First-principles data

r²SCAN predicts that CsPuSbO6 in Imma has an n-type DOS effective mass of 1.5 mₑ, an effective density of states for electrons at room temperature of 4.6e+19 cm⁻³, an energy distance to the next-lowest conduction band with the same spin orientation of 0.14 eV, a hole effective mass of 7.0 mₑ, a density-of-states mass md* for holes of 8.1 mₑ and an effective DOS Nv (T = 300 K) of 5.8e+20 cm⁻³.
r2SCAN+rVV10 gives Sr8AuBi5 in I-4 an n-type DOS effective mass of 8.9 mₑ, an effective density of states for electrons at room temperature of 6.7e+20 cm⁻³, an energy offset of the second conduction band from the first of 0.10 eV, a hole effective mass of 1.0 mₑ, a density-of-states mass md* for holes of 2.5 mₑ and an effective DOS Nv (T = 300 K) of 9.9e+19 cm⁻³.
r2SCAN+rVV10 gives CsBi2CuS4 in Cmc2_1 an n-type DOS effective mass of 0.80 mₑ, an effective density of states for electrons at room temperature of 1.8e+19 cm⁻³, an energy offset of the second conduction band from the first of 0.00 eV, a hole effective mass of 1.7 mₑ, a density-of-states mass md* for holes of 2.9 mₑ and an effective DOS Nv (T = 300 K) of 1.2e+20 cm⁻³.
r2SCAN+U+rVV10 predicts that WMo2Cl12 in P-31m has an n-type DOS effective mass of 5.8 mₑ, an effective density of states for electrons at room temperature of 3.5e+20 cm⁻³, an energy distance to the next-lowest conduction band with the same spin orientation of 0.22 eV, a hole effective mass of 7.8 mₑ, a density-of-states mass md* for holes of 13 mₑ and an effective DOS Nv (T = 300 K) of 1.2e+21 cm⁻³.